DFT results

DFT (r2SCAN) gives hexagonal Y-Pt compound Y7Pt3 in P63mc, hexagonal a net spin magnetic moment including spin–orbit interaction of 2.18 μB per formula unit. r2SCAN+U gives trigonal potassium uranium zirconium oxide (K3U2ZrO9) in P3m1, trigonal a net spin magnetic moment including spin–orbit interaction of 0.94 μB per formula unit.